With DFT (r2SCAN), we obtain for Zr2ReTc3 [P6_3/mmc, no. 194] a superconducting gap variation over the Fermi surface (r2SCAN) of 27 %, a r2SCAN superconducting coherence length in the clean limit of 18 nm, a defect-free London length λ_L with the r2SCAN functional of 71 nm, a λ⟨ω²⟩ (r2SCAN) of 282 meV² and a logarithmic average phonon frequency ω_log in r2SCAN of 12.9 meV.